## ordered Sr1.875Ca0.125YTaO6 in No. 82
DFT-HSE06 results
calculated band gap: 5.46 eV

## GdB in No. 166
r²SCAN+rVV10 results
calculated band gap: 0.00 eV

## Ba8Zr3Sb4O24 in No. 164
DFT-HSE06 results
calculated band gap: 3.91 eV

## AgCdGaTe3 in No. 20
DFT-r2SCAN results
calculated band gap: 0.79 eV